B2GP-PLYP-D3(BJ)//ωB97X-D3(BJ) run on gas-phase RuH homolysis to Ru and H (remark: not checked against measurements; an atom's spin-orbit lowering may be too small) finished: BDE at 0 K = 2.53 eV
DD-PBE0 run on amorphous indium gallium oxide (1:2 In:Ga) with one O replaced by N, at an O site originally bonded to Ga at 1.78 Å, In at 2.05 Å, In at 2.12 Å (remark: a learned potential made the glass; not checked against measurements, and a related check on crystals missed; a single hole may be bound too weakly; one site in one model; includes a lasting rearrangement of the glass) finished: effective correlation energy U = 1.82 eV
r²SCAN run on monoclinic hafnium(IV) oxide, F–vacancy complex (F_O–Vac_O), on the O site with 3 Hf neighbours at a mean 2.08 Å and the O site with 3 Hf neighbours at a mean 2.08 Å, net spin 1 μB at charge +2 and 0 μB at charge +1, in a metastable form at charge +1 (remark: the pair isn't bound at some charges; the host also self-traps holes; such values missed their lab check) finished: emission linewidth at 0 K for hole capture by the +1 charge state = 0.48 eV
HSE06 run on alpha-quartz silicon(IV) oxide, Al–F complex (Al_Si–F_O), charge -1, spin 1/2, about C1 symmetry, nucleus: Al with 3 O at 1.71 to 1.73 Å and 1 F at 1.76 Å, part of the defect, 2.97 Å from the atom with the most spin (remark: this charge is never the stable one) finished: aluminum-27 nuclear quadrupole coupling eQV_zz/h = 7.52 MHz, η = 0.10, N↑ − N↓ in the atom's Voronoi cell = 0.043 electrons, PAW-sphere s spin population of the atom = 0.001 electrons, spin-up minus spin-down p occupation in the atom's PAW sphere = 0.002 electrons, N_d↑ − N_d↓ in the atom's PAW sphere = 0.001 electrons
a collision-limit estimate on ωB97M-V//PBE0-D3(BJ) run on the gas-phase reaction Ba(hfac)2 → Ba(hfac) + hfac, hfac: hexafluoroacetylacetonato (remark: not checked against measurements) finished: log10(k∞,max/s⁻¹) at 200 °C = -32.9, log10(k∞,max/s⁻¹) at 300 °C = -23.5, log10(k∞,max/s⁻¹) at 400 °C = -16.9
LAK on r2SCAN geometries run on amorphous In-Ga-Zn-O (In:Ga:Zn = 2:1:1), O atom (bonded to 1 In and 2 Zn; 3.80 Å from the defect) at interstitial H (charge -1; as a hydroxyl; nearest metals In at 2.7 Å, In at 2.8 Å, In at 2.9 Å, Ga at 2.9 Å and Ga at 2.9 Å) (remark: such values missed their lab check; a learned potential made the glass; metals trap two of the electrons, and in HSE06 such forms are almost never as stable as charge +1; includes a lasting rearrangement of the glass; the sign means little, as η is near 1) finished: ¹⁷O quadrupole coupling constant (C_Q) = -3.69 MHz
ωB97M-V/SMD//B3LYP-D4 run on Al-N bond breaking by F⁻(aq) in AlN modeled as an Al(OH)2(H2O)-NHAl(OH)2(H2O) cluster, 3 further explicit waters, etchant at 1 mol/L, a path on which the metal first binds the new group (remark: this method missed its lab check; includes the metal's uptake of water; the metal may hold too few waters; forms with a further bridge, which can be much lower, were left out) finished: reactant-complex free energy at 25 °C, referenced to the free reactants = -0.5 kJ/mol, ΔG(separated reactants → TS1) for Al-F formation with 2 H transfers at 25 °C = 28.1 kJ/mol, relative Gibbs energy ΔG of the intermediate (bond uncleaved, incoming non-water group bound to the metal, 25 °C, separated reactants as zero) = -34.3 kJ/mol, Gibbs free energy of TS2 (Al–N bond cleavage) relative to the separated reactants at 25 °C = 17.2 kJ/mol, Gibbs energy ΔG of the post-reactive complex relative to the reactants at infinite separation (25 °C) = -68.0 kJ/mol
r2SCAN+rVV10 run on H-covered GaN(0001)-2×2 with N adatoms, reaction Ga(CH3)3(g) + H* → Ga(CH3)2* + CH4(g) (exchange with a surface group; the molecule's C atom bonds to the surface group's H atom, and the rest of the molecule stays on the surface) at a surface N adatom, 1.05 nm² cell (remark: not checked against measurements) finished: reaction energy with both reactants and products at infinite separation = -0.89 eV, E_rxn with the gaseous product still adsorbed, relative to the separated reactants = -1.16 eV, product desorption energy = 0.27 eV
a collision-limit estimate on ωB97M(2)//PBE0-D3(BJ) run on gas-phase reaction SOCl2 → SCl2 + O (remark: not checked against measurements) finished: log10(k∞,max/s⁻¹) at 200 °C = -29.7, log10(k∞,max/s⁻¹) at 300 °C = -21.6, log10(k∞,max/s⁻¹) at 400 °C = -15.9
HSE06 on r2SCAN+rVV10 geometries run on vacancy-compensated Sc-doped Pca2₁ Hf0.5Zr0.5O2, Sc on 6.25% of cation sites and vacancies on 1.56% of O sites, clamped to the polar phase's (001) plane at +3% biaxial strain, in its own lowest orientation, one quasi-random Hf15Zr15Sc2O63 cell (remark: not checked against measurements) finished: theoretical energy band gap (counting any defect levels) = 5.09 eV
rev-vdW-DF2 run on cyclo[C(CH2CH3)CH2CH2CH2CH2CH] adsorbed on Mo(111) finished: shortest C–Mo bond length between adsorbate and surface = 2.30 Å, shortest H–Mo bond length between adsorbate and surface = 1.98 Å, longest C-C bond length in the adsorbate = 1.53 Å, C-H bond length of the adsorbed species = 1.17 Å
HSE06 ΔSCF on r2SCAN geometries run on amorphous In-Ga-Zn oxide (In:Ga:Zn = 5:1:3), O atom (neighbours Ga at 1.84 Å (which has 4 O), In at 2.18 Å (6 O), In at 2.20 Å (6 O), Zn at 2.21 Å (4 O)), defect-free, quenched sample 1 (remark: not checked against measurements; a learned potential made the glass) finished: O 1s BE shift vs. mean O BE of the defect-free film = 0.63 eV